Calculated properties

1. Ta3Nb2VC6 [C2/m, monoclinic], (010) slab, 4.7 Å thick layer: r2SCAN density of states within about 0.2 eV of the Fermi energy 0.557 states/eV per atom
2. Fe2PtPd [P4/mmm], (110) surface, 5.7 Å film: PBEsol density of states within about 0.2 eV of the Fermi energy 0.956 states/eV per atom, spin polarization near the Fermi level -62.40 %, maximum spin magnetic moment on a single atom 3.192 Bohr magnetons
3. Mn2CoSb [F-43m, cubic], (110) slab, 6.3 Å thick layer: r2SCAN density of states within about 0.2 eV of the Fermi energy 0.400 states/eV per atom, spin polarization near the Fermi level 13.44 %, maximum spin magnetic moment on a single atom 3.865 Bohr magnetons
4. HfRhAs [Pnma, orthorhombic], (001) slab, 11.3 Å thick layer: r2SCAN density of states within about 0.2 eV of the Fermi energy 0.353 states/eV per atom
5. Pt4Zn3Ga [I4/mmm, tetragonal], (100) slab, 6.0 Å thick layer: PBEsol density of states within about 0.2 eV of the Fermi energy 0.407 states/eV per atom
6. GdTiO3 [Pnma], (100) surface, 11.2 Å film: PBEsol (remark: doubtful) density of states within about 0.2 eV of the Fermi energy 0.451 states/eV per atom, spin polarization near the Fermi level -83.72 %, maximum spin magnetic moment on a single atom 6.731 Bohr magnetons
7. PdAgZn2 [Fm-3m]: LDA density of states within about 0.2 eV of the Fermi energy 0.308 states/eV per atom, ⟨v_F⟩ 11.53 10⁵ m/s
8. IrZnIn2 [P63/mmc], (0001) surface, 8.6 Å film: PBEsol density of states within about 0.2 eV of the Fermi energy 0.486 states/eV per atom
9. Ag4CuS2 [R-3m, rhombohedral], (0001) slab, 21.3 Å thick layer: vdW-DF3-opt2 density of states within about 0.2 eV of the Fermi energy 0.389 states/eV per atom
10. SrCa2Au3 [P4/mmm, tetragonal], (101) slab, 13.8 Å thick layer: r2SCAN+SOC density of states within about 0.2 eV of the Fermi energy 0.601 states/eV per atom
11. CaRuCoSi2 [I-4m2, tetragonal], (100) slab, 6.0 Å thick layer: MS-B86bl density of states within about 0.2 eV of the Fermi energy 0.704 states/eV per atom
12. AuCu8 [I4/mmm, tetragonal], (101) slab, 9.9 Å thick layer: PBEsol density of states within about 0.2 eV of the Fermi energy 0.330 states/eV per atom
13. MnAgZn [P4/nmm, tetragonal]: HSE06 density of states within about 0.2 eV of the Fermi energy 0.343 states/eV per atom
14. Y4ScCu5 [P4/mmm, tetragonal], (110) slab, 4.8 Å thick layer: r2SCAN (remark: doubtful) density of states within about 0.2 eV of the Fermi energy 0.899 states/eV per atom
15. Sr3Ni3Ga4 [R3m, rhombohedral]: HSE06 density of states within about 0.2 eV of the Fermi energy 0.189 states/eV per atom
16. L12 PdCu3, (311) slab, 6.6 Å thick layer: mBEEF (remark: doubtful) density of states within about 0.2 eV of the Fermi energy 0.351 states/eV per atom
17. Ti3MoPt [Cmcm, orthorhombic], (001) slab, 8.8 Å thick layer: HSE06 density of states within about 0.2 eV of the Fermi energy 0.510 states/eV per atom
18. CaPd2GeSi [I4mm, tetragonal], (100) slab, 8.4 Å thick layer: r2SCAN density of states within about 0.2 eV of the Fermi energy 0.533 states/eV per atom
19. Ir2CoZn [I-4m2], (100) surface, 3.7 Å film: PBEsol density of states within about 0.2 eV of the Fermi energy 0.950 states/eV per atom, spin polarization near the Fermi level 22.10 %, maximum spin magnetic moment on a single atom 1.033 Bohr magnetons
20. Zr2ZnAl, thin (100)-oriented layer, ~11 Å thick ({110} of the parent tetragonal lattice), outermost Al replaced by Tl: r2SCAN density of states within about 0.2 eV of the Fermi energy 0.826 states/eV per atom
21. BaZn2Si2 [I4/mmm, tetragonal], (100) slab, 4.4 Å thick layer: LDA density of states within about 0.2 eV of the Fermi energy 0.378 states/eV per atom
22. HfCoSi [Pnma], (001) surface, 7.0 Å film: LDA density of states within about 0.2 eV of the Fermi energy 0.936 states/eV per atom
23. Zr4GaSi, thin (101)-oriented layer, thickness ≈ 8 Å, indices referred to the ordered cell, Al substituted for the outermost Ga: PBEsol density of states within about 0.2 eV of the Fermi energy 0.957 states/eV per atom
24. V4WIr5 [P4/mmm, tetragonal], (101) slab, 10.8 Å thick layer: vdW-DF3-opt2 (remark: doubtful: the cells may differ in a second way, such as a distortion that only some of them made, so their differences needn't come from the stated change) density of states within about 0.2 eV of the Fermi energy 0.968 states/eV per atom
25. Sc2Zr3Zn2 [R3m], (11-20) surface, 7.2 Å film: HSE03 density of states within about 0.2 eV of the Fermi energy 1.053 states/eV per atom
26. Mg7In2 [P-31m, trigonal], (11-20) slab, 11.0 Å thick layer: PBEsol+D3(BJ) (remark: doubtful) density of states within about 0.2 eV of the Fermi energy 0.442 states/eV per atom
27. Zn3Al [P4/mmm, tetragonal], (110) slab, 5.9 Å thick layer: r2SCAN+D3(BJ) (remark: doubtful) density of states within about 0.2 eV of the Fermi energy 0.432 states/eV per atom
28. MgScS2 [R-3m, rhombohedral], (11-20) slab, 5.4 Å thick layer: PBEsol density of states within about 0.2 eV of the Fermi energy 0.684 states/eV per atom
29. MnPt2Zn8 [Immm, orthorhombic], (001) slab, 10.5 Å thick layer: r2SCAN (remark: not the ground state) density of states within about 0.2 eV of the Fermi energy 0.383 states/eV per atom, maximum spin magnetic moment on a single atom 3.817 Bohr magnetons
30. Cr8Rh [I4/mmm, tetragonal], (101) slab, 5.4 Å thick layer: HISS density of states within about 0.2 eV of the Fermi energy 0.465 states/eV per atom
31. AuCu5Sn6 [P-31m, trigonal], (11-20) slab, 7.2 Å thick layer: PBEsol density of states within about 0.2 eV of the Fermi energy 0.519 states/eV per atom
32. CaPd4Bi2 [P42/mnm, tetragonal], (100) slab, 8.0 Å thick layer: WC density of states within about 0.2 eV of the Fermi energy 0.482 states/eV per atom